Simulation summary

formula; system; functional; remark; result
orthorhombic diantimony triselenide; point defect Li_{Sb}, Wyckoff position 4c, coordinated by 6 Se at an average distance of 2.95 Å; r2SCAN+rVV10; -; "distance from the Li atom to its nearest neighbour, Se (charge 0) 2.60 Å; displacement of the Li atom from the lattice site (charge 0) 0.44 Å; distance from the Li atom to its nearest neighbour, Se (charge -2) 2.61 Å; displacement of the Li atom from the lattice site (charge -2) 0.53 Å"
H-terminated Si(100)-(2×1) (one H per dimer atom); one impact of a neutral 50 eV Ar atom, tilted 75° from normal incidence, impact parameter 1.98 Å relative to H 1.4 Å above the top and 1.01 Å relative to H 1.4 Å above the top, 0 K, depth referenced to the highest host atom (negative above); r2SCAN molecular dynamics; one trajectory, not a mean; "kinetic energy of the slab (at 234 fs) 6.53 eV; kinetic energy of the slab (at 274.1 fs) 6.24 eV"